Calculated properties

ordered CeAuSi₀.₅Ge₀.₅ [P3m1], superlattice with a 1 + 1 repeat
functional: DFT (r2SCAN)
remark: doubtful: it includes the strain energy of another functional's geometry
formation energy: -0.79 eV/atom

WC-type ZrTe
functional: SCAN
formation energy: -1.01 eV/atom

WV4 [I4/m]
functional: DFT (PBEsol)
formation energy: -0.03 eV/atom

NiAu₂Zn [P4/mmm]
functional: DFT (LDA)
remark: doubtful: it includes the strain energy of another functional's geometry
formation energy: -0.13 eV/atom